First-principles data

Crystal  Space group  Theory  Shear modulus [GPa]  Young's modulus [GPa]
Nb5V2  I4/mmm  DFT-r2SCAN  32  91
orthorhombic ordered In0.5Ga0.5N  Pna2_1  DFT-r2SCAN  80  208
cubic ordered Mg0.75Hg0.25Se  P-43m  DFT-r2SCAN  16  44
orthorhombic ordered Cu2Se2.5S0.5  Pmmn  DFT-r2SCAN  15  42
tetragonal As16 Be8 Sn7 V1  I-4  DFT-r2SCAN  42  105
rhombohedral C2 Ta1 Y1  R-3m  DFT-r2SCAN  165  397
HfMoN  P4/nmm  DFT-r2SCAN  157  395
tetragonal Ag1 Sc1 Te2  P-42_1m  r²SCAN+rVV10  25  64
tetragonal Bi1 Ce4 Ge2  I-42d  r²SCAN+rVV10  30  76
CaRhSn2  Cmcm  DFT-r2SCAN  39  99
ThSiSe  I4/mmm  r²SCAN+rVV10  60  151
cubic Ag32 Sc31 Ta1  Im-3m  DFT-PBEsol  31  84
orthorhombic Ge2 Th1  Cmmm  DFT-PBEsol  52  133
Sr4Hf3O10  I4/mmm  r²SCAN+rVV10  93  233
rhombohedral Al1 Ca2 Pd3  R-3m  r²SCAN+rVV10  39  104
hexagonal Ru3 Si2 Th1  P6/mmm  DFT-r2SCAN  98  254